indium zinc oxide (amorphous, 2 In per 1 Zn), In atom (with a share of the trapped electrons; neighbours O at 2.13, 2.13, 2.15 and 2.53 Å; nearest metal In at 2.84 Å; 2.26 Å from the defect) at an O vacancy holding one H (charge -1; as H on metal; the missing O was bonded to 4 In; nearest metals In at 2.0 Å, In at 2.2 Å, In at 2.3 Å, In at 2.6 Å and Zn at 3.5 Å) by r2SCAN ΔSCF (remark: not checked against measurements; a learned potential made the glass; it may ionize in a larger cell; metals trap two of the electrons, and in HSE06 such forms are almost never as stable as charge +1; without the cell's charged background, about 0.2 eV higher per unit of positive charge) -> core-level In 3d binding-energy shift (relative to its element's mean in the defect-free film) -0.25 eV
InGaZnO<sub>4</sub> (amorphous, low density, 4.75 g/cm³), In atom (with a share of the trapped electrons; neighbours O at 2.12, 2.13, 2.25, 2.28 and 2.37 Å; nearest metal In at 2.80 Å; 2.38 Å from the defect) at an O vacancy with one H 3.0 Å away (charge -1; as H on metal; the missing O was bonded to 2 In and 1 Zn; the metals nearest to the vacant site are In at 1.4 Å, In at 2.4 Å, Zn at 2.6 Å, Ga at 3.1 Å and In at 3.7 Å) by r2SCAN ΔSCF (remark: not checked against measurements; a learned potential made the glass; metals trap two of the electrons, and in HSE06 such forms are almost never as stable as charge +1; without the cell's charged background, about 0.2 eV higher per unit of positive charge) -> core-level In 3d binding-energy shift (relative to its element's mean in the defect-free film) -0.30 eV
amorphous In-Ga-Zn oxide (In:Ga:Zn = 3:2:1), In atom (with a share of the trapped electrons; neighbours O at 2.15, 2.17, 2.29 and 2.44 Å; nearest metal Zn at 2.75 Å; 3.81 Å from the defect) at interstitial H (charge -1; as a hydroxyl; nearest metals Zn at 2.4 Å, Ga at 2.4 Å, Ga at 2.5 Å, Ga at 2.7 Å and In at 2.9 Å) by LAK ΔSCF on r2SCAN geometries (remark: not checked against measurements; a learned potential made the glass; metals trap two of the electrons, and in HSE06 such forms are almost never as stable as charge +1; includes a lasting rearrangement of the glass; without the cell's charged background, about 0.2 eV higher per unit of positive charge) -> core-level In 3d binding-energy shift (relative to its element's mean in the defect-free film) 0.00 eV
indium zinc oxide (amorphous, 5 In per 1 Zn), nearest metal to an H on metal at an O vacancy holding two H (charge 0) by r2SCAN ΔSCF (remark: not checked against measurements; a learned potential made the glass; some sites aren't minima in HSE06; some sites include a lasting rearrangement of the glass) -> core-level In 3d binding-energy shift (relative to its element's mean in the defect-free film, mean over 12 sites where that is In) 0.14 eV, core-level In 3d binding-energy shift (relative to its element's mean in the defect-free film, lowest of 12 sites where that is In) -0.05 eV, core-level In 3d binding-energy shift (relative to its element's mean in the defect-free film, highest of 12 sites where that is In) 0.42 eV, scatter (1σ) of the core-level In 3d binding-energy shift (over 12 sites where that is In) 0.15 eV, core-level In 3d binding-energy shift (relative to its element's mean in the defect-free film, mean over the 6 sites where it's bonded to 4 O and 1 H) 0.20 eV, core-level In 3d binding-energy shift (relative to its element's mean in the defect-free film, mean over the 3 sites where it's bonded to 5 O and 1 H) 0.07 eV
amorphous 10:1:1 indium-gallium-zinc oxide, In atom (with a share of the trapped electrons; neighbours O at 2.12, 2.12 and 2.14 Å; nearest metal Ga at 2.69 Å; 2.64 Å from the defect) at interstitial H (charge -1; as a hydroxyl; nearest metals In at 2.6 Å, In at 2.6 Å, In at 2.8 Å, In at 2.9 Å and Zn at 2.9 Å) by LAK ΔSCF on r2SCAN geometries (remark: not checked against measurements; a learned potential made the glass; metals trap two of the electrons, and in HSE06 such forms are almost never as stable as charge +1; includes a lasting rearrangement of the glass; without the cell's charged background, about 0.2 eV higher per unit of positive charge) -> core-level In 3d binding-energy shift (relative to its element's mean in the defect-free film) -0.29 eV
amorphous 2:1:3 indium-gallium-zinc oxide, In atom (with a share of the trapped electrons; neighbours O at 2.23, 2.25, 2.32 and 2.40 Å; nearest metal Zn at 2.98 Å; 1.75 Å from the defect) at an O vacancy holding one H (charge -1; as H on metal; the missing O was bonded to 2 In and 2 Zn; nearest metals Zn at 1.5 Å, In at 1.7 Å, Zn at 2.1 Å, In at 2.5 Å and In at 3.5 Å) by r2SCAN ΔSCF (remark: not checked against measurements; a learned potential made the glass; it may ionize in a larger cell; metals trap two of the electrons, and in HSE06 such forms are almost never as stable as charge +1; without the cell's charged background, about 0.2 eV higher per unit of positive charge) -> core-level In 3d binding-energy shift (relative to its element's mean in the defect-free film) -0.52 eV
indium gallium oxide (amorphous, 1 In per 1 Ga), In atom (neighbours O at 2.08, 2.13, 2.18, 2.26 and 2.30 Å; H at 1.84 Å; nearest metal Ga at 3.09 Å; 1.84 Å from the defect) at an O vacancy holding one H (charge -1; as H on metal; the missing O was bonded to 1 In and 2 Ga; nearest metals Ga at 1.6 Å, Ga at 1.6 Å, In at 2.3 Å, In at 3.4 Å and Ga at 3.6 Å) by r2SCAN ΔSCF (remark: not checked against measurements; a learned potential made the glass; metals trap two of the electrons, and in HSE06 such forms are almost never as stable as charge +1; without the cell's charged background, about 0.2 eV higher per unit of positive charge) -> core-level In 3d binding-energy shift (relative to its element's mean in the defect-free film) -0.27 eV
indium gallium oxide (amorphous, 2 In per 1 Ga), In atom (with a share of the trapped electrons; neighbours O at 2.15, 2.15, 2.23, 2.25 and 2.33 Å; nearest metal In at 3.07 Å; 2.63 Å from the defect) at interstitial H (charge -1; as a hydroxyl; nearest metals In at 2.6 Å, In at 2.6 Å, Ga at 2.8 Å, Ga at 2.9 Å and In at 2.9 Å) by r2SCAN ΔSCF (remark: not checked against measurements; a learned potential made the glass; it may ionize in a larger cell; metals trap two of the electrons, and in HSE06 such forms are almost never as stable as charge +1; includes a lasting rearrangement of the glass; without the cell's charged background, about 0.2 eV higher per unit of positive charge) -> core-level In 3d binding-energy shift (relative to its element's mean in the defect-free film) -0.54 eV